According to r²SCAN ΔSCF with a full core hole, Br–Si–O–Si(O)–F dimers has an O 1s XPS peak shift of -0.53 eV and a Si 2p core-level shift of the left atom of 1.63 eV.